Computed values

Q: What does rev-vdW-DF2//r2SCAN+rVV10 give for the reaction Mo(PhEt)2 → C16H19Mo* + H* (by C-H scission; Mo(PhEt)2 = bis(ethylbenzene)molybdenum) on bare (001) face of TiSi2 in the C54 structure (Strukturbericht notation) (1.57 nm² supercell) (remark: not checked against measurements; a structure isn't fully relaxed; the slab has a lower form)?
A: The reaction energy with the products still adsorbed, referenced to the separated reactants is -2.88 eV.

Q: What does transition-state theory on r2SCAN+rVV10 give for the reaction O-H* + HfCp(NMe2)3 → O-Hf(C5H5)(NMe2)2* + HNMe2 (HfCp(NMe2)3 = (cyclopentadienyl)tris(dimethylamido)hafnium) at a full inhibitor layer of 1,2,4-triazole (bound by triazole + OH* → C2H2N3* + H2O; 4.2 per nm²) on OH-terminated amorphous HfO2 (6.7 OH nm⁻²) (1.19 nm² surface unit cell, gas-phase pressure of 10 Pa) (remark: not checked against measurements; a surface atom is drawn up, over an unknown barrier; from a constrained structure, not a true saddle; one patch of a glass that a learned potential made; with estimated vibrations)?
A: The log10(ν / s⁻¹) of the reaction out of the adsorbed state at 250 °C is 12.6 and the log10 of the first-order rate constant for reaction of the adsorbed species, in s⁻¹, at 250 °C is -11.8.

Task: estimate the transition-state theory on r2SCAN+rVV10 result for the reaction Ru(chd)(CO)3 → C9H7O3Ru* + H* (by C-H scission, on the surface's metal atoms; Ru(chd)(CO)3 = tricarbonyl(1,3-cyclohexadiene)ruthenium) at a full inhibitor layer of ethanol (bound by EtOH → C2H5O* + ½ H2; 6.7 per nm²) on bare TiN(100) (1.78 nm² cell, gas at 10 Pa) (remark: not checked against measurements; from a constrained structure, not a true saddle; its electronic state is in doubt; with estimated vibrations).
Answer: Ea(from adsorbed state, 250 °C) in the Arrhenius rate law 3.23 eV, log10(ν / s⁻¹) of the reaction out of the adsorbed state at 250 °C 12.3 and log10 of the first-order rate constant for reaction of the adsorbed species, in s⁻¹, at 250 °C -18.8

Task: estimate the transition-state theory on HSE06-D3(BJ)//r2SCAN+rVV10 result for tetrakis(dimethylamido)hafnium adsorbed on a full inhibitor layer of ethanol (bound by EtOH + OH* → C2H5O* + H2O; 5.7 per nm²) on wurtzite CoO(0001) with 5.7 bridging OH per nm² (a model of cobalt's native oxide) (1.40 nm² cell, gas at 10 Pa) (remark: not checked against measurements; with estimated vibrations).
Answer: log10 of the equilibrium site occupancy (fraction of sites) by the intact molecule at 250 °C, neglecting reactions -9.5

Task: estimate the rev-vdW-DF2//r2SCAN+rVV10 result for the reaction RuCp2 → Ru(C5H5)* + C5H5* (RuCp2 = bis(cyclopentadienyl)ruthenium) on amorphous InGaZnO4 with 6.9 OH per nm² (1.16 nm² cell) (remark: not checked against measurements; one patch of a glass that a learned potential made; other bonds change too; the slab has a lower form).
Answer: reaction energy with the products still adsorbed, referenced to the separated reactants 1.36 eV

Q: What does transition-state theory on rev-vdW-DF2//r2SCAN+rVV10 give for the reaction Ir(MeCp)(chd) → Ir(chd)* + MeCp* (Ir(MeCp)(chd) = (1,3-cyclohexadiene)(methylcyclopentadienyl)iridium) at a full inhibitor layer of aniline (bound by aniline → C6H6N* + ½ H2; 5.4 per nm²) on clean Cu(111) (1.48 nm² surface unit cell, gas-phase pressure of 10 Pa) (remark: not checked against measurements; a surface atom is drawn up, over an unknown barrier; from a constrained structure, not a true saddle; with estimated vibrations)?
A: The log10 of the first-order rate constant for reaction of the adsorbed species, in s⁻¹, at 250 °C is -19.6.

Q: What does transition-state theory on rev-vdW-DF2//r2SCAN+rVV10 give for the reaction Hf(NMe2)4 → Hf(NMe2)3* + NMe2* (Hf(NMe2)4 = tetrakis(dimethylamido)hafnium) at a full inhibitor layer of diethyl disulfide (bound by Et2S2 → 2 C2H5S*; 2.5 per nm²) on clean Ru(0001) (1.57 nm² surface unit cell, gas-phase pressure of 10 Pa) (remark: not checked against measurements; the inhibitors move aside, over an unknown barrier; the product can fall back, so it assumes a further step that takes 1 s; with estimated vibrations)?
A: The log10(net TOF / s⁻¹) at 150 °C, without competing reactions is -36.0, the log10(net TOF / s⁻¹) at 250 °C, without competing reactions is -32.9 and the log10(net TOF / s⁻¹) at 350 °C, without competing reactions is -30.8.

Task: estimate the transition-state theory on optB88-vdW//r2SCAN+rVV10 result for bis(ethylcyclopentadienyl)ruthenium adsorbed on a full inhibitor layer of aniline (bound by aniline → C6H6N* + H*; 1.4 per nm²), less one molecule per cell, on dried a-SiO2 with strained, exposed Si sites and 1.4 free OH/nm² (1.45 nm² supercell) (remark: not checked against measurements; crowded by its periodic images; one patch of a glass that a learned potential made; the slab has a lower form; with estimated vibrations).
Answer: activation energy for molecular desorption from the Arrhenius equation at 250 °C 1.28 eV, lg(k_des/s⁻¹), molecular desorption, T = 150 °C 3.0, lg(k_des/s⁻¹), molecular desorption, T = 250 °C 5.9 and lg(k_des/s⁻¹), molecular desorption, T = 350 °C 7.9

Task: estimate the HSE06-D3(BJ)//r2SCAN+rVV10 result for the reaction O-H* + HfCp(NMe2)3 → O-Hf(NMe2)3* + CpH (with further changes of bonds; HfCp(NMe2)3 = (cyclopentadienyl)tris(dimethylamido)hafnium) on hydroxylated rutile SnO2(110) with terminal and bridging OH at 4.7 and 4.7 per nm² respectively (1.29 nm² supercell) (remark: not checked against measurements; sensitive to the slab's thickness; the gaseous product is hardly bound there).
Answer: reaction energy with the products still adsorbed, referenced to the separated reactants 0.02 eV

Task: estimate the HSE06-D3(BJ)//r2SCAN+rVV10 result for the reaction Ru(PhEt)(Et-chd) → Ru(PhEt)* + Et-chd (Ru(PhEt)(Et-chd) = (1-ethyl-1,4-cyclohexadiene)(ethylbenzene)ruthenium) on amorphous Al2O3 with 7.2 × 10¹⁴ F atoms/cm² (1.11 nm² supercell) (remark: r2SCAN+rVV10 missed its lab check on barriers; a higher saddle may lie on the way; a lower path may exist; crowded by its periodic images; one patch of a glass that a learned potential made; the saddle may be that of another motion; the slab has a lower form).
Answer: reaction barrier from the adsorbed state 2.21 eV and transition-state level, with the zero of energy at the separated reactants 0.65 eV

Q: What does transition-state theory on rev-vdW-DF2//r2SCAN+rVV10 give for the reaction MoCl5 → MoCl4* + Cl* at a full inhibitor layer of acetone (bound by acetone → C3H5O* + ½ H2; 4.7 per nm²), less one molecule per cell, on bare W(110) (1.48 nm² cell, gas at 10 Pa) (remark: not checked against measurements; the inhibitors move aside, over an unknown barrier; with estimated vibrations)?
A: The Ea(from adsorbed state, 400 °C) in the Arrhenius rate law is 0.51 eV, the log10 of the first-order rate constant for reaction of the adsorbed species, in s⁻¹, at 400 °C is 9.4, the common logarithm of the rate coefficient for the reverse process (per second) at 400 °C is 11.7 and the log10 of the forward rate per site in s⁻¹ at 400 °C, ignoring the reverse reaction is 4.1.

Q: What does r2SCAN+rVV10 give for the reaction Ru(C5H5)(CO)2* + H2 → RuH(C5H5)(CO)2* + H* (with that H on an atom that held the fragment, and then RuC7H6O2 leaves to the gas) on a-Ta2O5 with 4.7 OH nm⁻², bearing O-Ru(C5H5)(CO)2* from O-H* + CpRu(CO)2Et → O-Ru(C5H5)(CO)2* + C2H6 (1.27 nm² supercell) (remark: one patch of a glass that a learned potential made; the slab has a lower form)?
A: The interatomic distance across the newly formed H–O bond in the relaxed product is 0.98 Å and the interatomic distance across the newly formed Ru–H bond in the relaxed product is 1.61 Å.

Task: estimate the transition-state theory on HSE06-D3(BJ)//r2SCAN+rVV10 result for H2 adsorbed on amorphous TiO2 with 4.1 OH per nm², carrying the product of O-H* + Ru(dmpd)2 → O-Ru(dmpd)* + Hdmpd (1.46 nm² cell) (remark: not checked against measurements; one patch of a glass that a learned potential made; the precursor's own reaction is doubtful).
Answer: activation energy for molecular desorption from the Arrhenius equation at 250 °C 0.43 eV, lg(k_des/s⁻¹), molecular desorption, T = 150 °C 10.2, lg(k_des/s⁻¹), molecular desorption, T = 250 °C 11.1, lg(k_des/s⁻¹), molecular desorption, T = 350 °C 11.8 and lg(k_des/s⁻¹), molecular desorption, T = 450 °C 12.3

Task: estimate the r2SCAN+rVV10 result for HfCl4 adsorbed on a full inhibitor layer of (dimethylamino)trimethylsilane (bound by SiMe3(NMe2) → SiC5H14N* + H*; 2.7 per nm²) on clean CoSi2(111) surface with Si-Co-Si trilayer termination (1.10 nm² supercell) (remark: not checked against measurements).
Answer: molecular adsorption energy (negative if bound) -0.36 eV

Task: estimate the transition-state theory on rev-vdW-DF2//r2SCAN+rVV10 result for the reaction Zr(NMe2)4 → Zr(NMe2)3* + NMe2* (Zr(NMe2)4 = tetrakis(dimethylamido)zirconium) at a full inhibitor layer of acetylacetone (enol) (bound by Hacac + OH* → C5H7O2* + H2O; 3.0 per nm²) on hydroxylated monoclinic ZrO2(-111), with 4.5 bridging OH per nm² (1.33 nm² cell, gas at 10 Pa) (remark: not checked against measurements; from a constrained structure, not a true saddle; the final products' energy is unknown; with estimated vibrations).
Answer: log10(net TOF / s⁻¹) at 150 °C, without competing reactions -51.9, log10(net TOF / s⁻¹) at 250 °C, without competing reactions -43.6 and log10(net TOF / s⁻¹) at 350 °C, without competing reactions -37.9

Task: estimate the transition-state theory on r2SCAN+rVV10 result for the reaction Ru(EtCp)2 → C14H17Ru* + H* (by C-H scission, on the surface's metal atoms; Ru(EtCp)2 = bis(ethylcyclopentadienyl)ruthenium) at a full inhibitor layer of butanethiol (bound by BuSH → C4H9S* + ½ H2; 5.0 per nm²) on 0.50 ML O/Mo(110) in the (2×1) phase (3-fold hollow sites) (1.82 nm² surface unit cell, gas-phase pressure of 10 Pa) (remark: not checked against measurements; a structure isn't fully relaxed; from a constrained structure, not a true saddle; the final products' energy is unknown; with estimated vibrations).
Answer: log10(net TOF / s⁻¹) at 150 °C, without competing reactions -38.9, log10(net TOF / s⁻¹) at 250 °C, without competing reactions -31.7 and log10(net TOF / s⁻¹) at 350 °C, without competing reactions -26.7

Task: estimate the r2SCAN+rVV10 result for (cyclopentadienyl)trimethoxohafnium adsorbed on uncovered cubic TaN(100) in a distorted form (1.54 nm² supercell) (remark: the ideal slab's distortion is peculiar to this cell).
Answer: supercell dipole moment change due to adsorption, positive when the positive end points to the vacuum 0.21 e Å, ΔΦ_ads -0.37 eV, zero-point correction to the adsorption energy, ΔE_ZPE 0.11 eV and entropy of adsorption in the harmonic approximation at 250 °C and 1 bar -300 J/(mol K)

Task: estimate the r2SCAN+rVV10 result for the reaction [C4H7O]* + MoCl5 → Cl* + [C4H7O]MoCl4* at a full inhibitor layer of butanal (bound by butanal → C4H7O* + ½ H2; 6.1 per nm²), less one molecule per cell, on clean Co(0001) (1.47 nm² supercell) (remark: the reference layer relaxed to a lower form).
Answer: Bader charge on the reacting Co atom in the transition state 0.18 e, Bader charge on the reacting O atom in the transition state -1.20 e, Bader charge on the reacting Mo atom in the transition state 1.78 e and Bader charge on the reacting Cl atom in the transition state -0.57 e